Compound  Symmetry  Functional  Result
La4RuSeS2  P2/m, no. 10  r²SCAN+rVV10  ε″ (interband, 3 eV) 9.4; ε″ (interband, 5 eV) 8.4
C24H32N6NiO12  P-1, no. 2  r²SCAN+rVV10 shifted to the HSE06 gap  refractive index in the long-wavelength limit 1.66; electronic dielectric constant 2.77; index of refraction n for 589 nm light 1.69; zero-frequency electronic birefringence Δn(0) 0.216; birefringence at a wavelength of 589 nm 0.238; Vd 37
LaNiZnSn2  P4/nmm, no. 129  r²SCAN  product of resistivity and electron mean free path along the least favourable axis 39.8 ×10⁻¹⁶ Ω m²
Ba2Ag4Zn3Ga  P-4m2, no. 115  r²SCAN  Ba-5d N(EF) per eV per Ba atom 0.71; Ag-4d N(EF) per eV per Ag atom 0.037; Zn-3d N(EF) per eV per Zn atom 0.005; Ga-4s N(EF) per eV per Ga atom 0.037; Ga-4p N(EF) per eV per Ga atom 0.95
Ca4Cu5P6  Cmcm, no. 63  r²SCAN  calculated energy band gap 0.0 eV
BaLaSe2F  P4/nmm, no. 129  r²SCAN+rVV10  electron effective mass in the ab plane 0.31 m₀
Ni2B  Fddd, no. 70  r²SCAN  unscreened intraband plasma energy 3.81 eV; minimum unscreened plasma energy over polarizations 2.98 eV; lowest plasmon energy ħω_pl 23.04 eV; −ε1/ε2 at 633 nm 0.15; absorptance averaged over the solar spectrum in the opaque limit 38 %; T_lum (film thickness 10 nm) 24 %
Ba3DyInS6  R-3c, no. 167  r²SCAN+rVV10  electron effective mass in the ab plane 1.1 m₀; conduction-band effective mass along c 0.40 m₀